Simulation summary

Formula	System	Method	Remark	Core-level O 1s binding-energy shift (relative to the perfect crystal) [eV]
rutile tin dioxide	Nb$_{Sn}$-In$_{Sn}$ complex, charge 0, atom: O with 1 Nb at 1.91 Å, 1 Sn at 2.08 Å and 1 In at 2.25 Å, 1.9 Å from the defect	HSE06 ΔSCF on r2SCAN geometries	such values missed their lab check	0.01